Simulation summary

* Co4NiPd (space group Amm2, no. 38): r²SCAN mass density 9.68 g/cm^3, formation energy with respect to competing phases 60 meV/atom, cohesive energy of the solid 4.57 eV/atom, D(EF) 0.56 per eV per atom